Simulation summary

compound  symmetry  method  result
C4H14N2O10Te2V2  P21/c  r²SCAN+U+rVV10  2p-projected electron count per N site in the occupied bands 3.9; mean energy of the filled nitrogen 2p states measured from the valence band edge -6.79 eV; 1s-projected electron count per H site in the occupied bands 0.6; mean energy of the filled hydrogen 1s states measured from the valence band edge -5.31 eV; 3d-projected electron count per V site in the occupied bands 2.9; mean energy of the filled vanadium 3d states measured from the valence band edge -2.89 eV
monoclinic Y5RbPo8  C2/m  r²SCAN+rVV10  4p-projected electron count per Rb site in the occupied bands 6.0; mean energy of the filled rubidium 4p states measured from the valence band edge -12.08 eV; 4d-projected electron count per Y site in the occupied bands 1.8; mean energy of the filled yttrium 4d states measured from the valence band edge -2.28 eV; 6p-projected electron count per Po site in the occupied bands 4.6; mean energy of the filled polonium 6p states measured from the valence band edge -2.01 eV
Sc4COS2  P2/m  r2SCAN meta-GGA  3d-projected electron count per Sc site in the occupied bands 1.7; scandium 3d band centre (filled states only, Fermi level at zero) -3.47 eV; 2p-projected electron count per C site in the occupied bands 3.5; carbon 2p band centre (filled states only, Fermi level at zero) -2.86 eV; 2p-projected electron count per O site in the occupied bands 5.0; oxygen 2p band centre (filled states only, Fermi level at zero) -6.27 eV
triclinic Hg2CuRbI6  P1  r²SCAN+rVV10  5p-projected electron count per I site in the occupied bands 5.5; mean energy of the filled iodine 5p states measured from the valence band edge -2.33 eV
trigonal Ba3As2  P-3m1  r²SCAN+rVV10  5p-projected electron count per Ba site in the occupied bands 6.0; mean energy of the filled barium 5p states measured from the valence band edge -13.52 eV; 4s-projected electron count per As site in the occupied bands 1.8; mean energy of the filled arsenic 4s states measured from the valence band edge -9.06 eV; 4p-projected electron count per As site in the occupied bands 5.0; mean energy of the filled arsenic 4p states measured from the valence band edge -1.13 eV
monoclinic Fe2PbCl8  C2/m  r²SCAN+U+rVV10  6s-projected electron count per Pb site in the occupied bands 2.0; mean energy of the filled lead 6s states measured from the valence band edge -5.91 eV; 6p-projected electron count per Pb site in the occupied bands 1.2; 3d-projected electron count per Fe site in the occupied bands 5.8; mean energy of the filled iron 3d states measured from the valence band edge -5.28 eV; 3p-projected electron count per Cl site in the occupied bands 5.5
trigonal MnZr2  P-3m1  r2SCAN meta-GGA  4d-projected electron count per Zr site in the occupied bands 3.2; zirconium 4d band centre (filled states only, Fermi level at zero) -1.71 eV; 3d-projected electron count per Mn site in the occupied bands 5.5; manganese 3d band centre (filled states only, Fermi level at zero) -3.18 eV
CoNb3(PO4)6  P1  r²SCAN+U  2p-projected electron count per O site in the occupied bands 5.0; mean energy of the filled oxygen 2p states measured from the valence band edge -2.96 eV
orthorhombic NiMg2  Fddd  r2SCAN meta-GGA  3d-projected electron count per Ni site in the occupied bands 9.1; nickel 3d band centre (filled states only, Fermi level at zero) -1.54 eV
orthorhombic CoZn3O4  Pmn21  r²SCAN+U  3d-projected electron count per Zn site in the occupied bands 9.9; mean energy of the filled zinc 3d states measured from the valence band edge -4.86 eV; 3d-projected electron count per Co site in the occupied bands 7.2; mean energy of the filled cobalt 3d states measured from the valence band edge -2.45 eV; 2p-projected electron count per O site in the occupied bands 5.4; mean energy of the filled oxygen 2p states measured from the valence band edge -3.37 eV
AgScSe2  R3m  r2SCAN meta-GGA  4d-projected electron count per Ag site in the occupied bands 9.8; mean energy of the filled silver 4d states measured from the valence band edge -3.56 eV; 3d-projected electron count per Sc site in the occupied bands 1.6; 4p-projected electron count per Se site in the occupied bands 4.8; mean energy of the filled selenium 4p states measured from the valence band edge -2.71 eV
orthorhombic Co3Pr2Ge5  Ibam  r2SCAN meta-GGA  5d-projected electron count per Pr site in the occupied bands 2.4; praseodymium 5d band centre (filled states only, Fermi level at zero) -2.81 eV; 3d-projected electron count per Co site in the occupied bands 8.0; cobalt 3d band centre (filled states only, Fermi level at zero) -1.58 eV; 4s-projected electron count per Ge site in the occupied bands 1.4; germanium 4s band centre (filled states only, Fermi level at zero) -8.77 eV
monoclinic AgLi4Cl6  Cc  r2SCAN meta-GGA  4d-projected electron count per Ag site in the occupied bands 9.5; mean energy of the filled silver 4d states measured from the valence band edge -3.09 eV; 3p-projected electron count per Cl site in the occupied bands 5.7; mean energy of the filled chlorine 3p states measured from the valence band edge -1.97 eV
Ti3Pt4Si4  Immm  r2SCAN meta-GGA  3d-projected electron count per Ti site in the occupied bands 2.9; titanium 3d band centre (filled states only, Fermi level at zero) -2.13 eV; 5d-projected electron count per Pt site in the occupied bands 9.0; platinum 5d band centre (filled states only, Fermi level at zero) -4.92 eV; 3p-projected electron count per Si site in the occupied bands 3.0; silicon 3p band centre (filled states only, Fermi level at zero) -4.72 eV
rhombohedral Ga2HgBaBr8  R-3  r²SCAN+rVV10  5p-projected electron count per Ba site in the occupied bands 6.0; mean energy of the filled barium 5p states measured from the valence band edge -13.22 eV; 5d-projected electron count per Hg site in the occupied bands 10; mean energy of the filled mercury 5d states measured from the valence band edge -3.84 eV; 4s-projected electron count per Ga site in the occupied bands 0.9; mean energy of the filled gallium 4s states measured from the valence band edge -8.48 eV
cubic In2Ti6CO  Fm-3m  r2SCAN meta-GGA  3d-projected electron count per Ti site in the occupied bands 2.9; titanium 3d band centre (filled states only, Fermi level at zero) -1.94 eV; 5s-projected electron count per In site in the occupied bands 1.2; indium 5s band centre (filled states only, Fermi level at zero) -6.79 eV; 5p-projected electron count per In site in the occupied bands 2.7; indium 5p band centre (filled states only, Fermi level at zero) -2.73 eV
orthorhombic Sn2AlInBa3  Imm2  r2SCAN meta-GGA  5p-projected electron count per Ba site in the occupied bands 6.0; barium 5p band centre (filled states only, Fermi level at zero) -14.15 eV; 5s-projected electron count per In site in the occupied bands 1.2; indium 5s band centre (filled states only, Fermi level at zero) -5.84 eV; 5p-projected electron count per In site in the occupied bands 2.6; indium 5p band centre (filled states only, Fermi level at zero) -2.26 eV
Sr6Ca2Mn3Fe5O24  P2  r²SCAN+U  3d-projected electron count per Mn site in the occupied bands 4.8; manganese 3d band centre (filled states only, Fermi level at zero) -4.14 eV; 3d-projected electron count per Fe site in the occupied bands 5.6; iron 3d band centre (filled states only, Fermi level at zero) -5.93 eV; 2p-projected electron count per O site in the occupied bands 5.1; oxygen 2p band centre (filled states only, Fermi level at zero) -2.54 eV
Rb2Li5B7O14  Ama2  r2SCAN meta-GGA  4p-projected electron count per Rb site in the occupied bands 6.0; mean energy of the filled rubidium 4p states measured from the valence band edge -9.22 eV; 2p-projected electron count per B site in the occupied bands 1.1; mean energy of the filled boron 2p states measured from the valence band edge -5.08 eV; 2p-projected electron count per O site in the occupied bands 5.0; mean energy of the filled oxygen 2p states measured from the valence band edge -2.99 eV
hexagonal Mg5Y  P6/mmm  r2SCAN meta-GGA  4d-projected electron count per Y site in the occupied bands 2.5; yttrium 4d band centre (filled states only, Fermi level at zero) -1.16 eV
MoSi2  Pnma  r2SCAN meta-GGA  4d-projected electron count per Mo site in the occupied bands 5.6; molybdenum 4d band centre (filled states only, Fermi level at zero) -2.82 eV; 3p-projected electron count per Si site in the occupied bands 2.6; silicon 3p band centre (filled states only, Fermi level at zero) -4.35 eV
rhombohedral Ir3PdBa2O12  R-3m  r2SCAN meta-GGA  5p-projected electron count per Ba site in the occupied bands 5.9; barium 5p band centre (filled states only, Fermi level at zero) -12.41 eV; 4d-projected electron count per Pd site in the occupied bands 7.9; palladium 4d band centre (filled states only, Fermi level at zero) -3.84 eV; 5d-projected electron count per Ir site in the occupied bands 6.2; iridium 5d band centre (filled states only, Fermi level at zero) -4.49 eV
C4H6N4O  P21/c  r²SCAN+rVV10  2p-projected electron count per N site in the occupied bands 3.9; mean energy of the filled nitrogen 2p states measured from the valence band edge -5.36 eV
triclinic C14H13N3O7  P-1  r²SCAN+rVV10  2p-projected electron count per N site in the occupied bands 2.6; mean energy of the filled nitrogen 2p states measured from the valence band edge -7.56 eV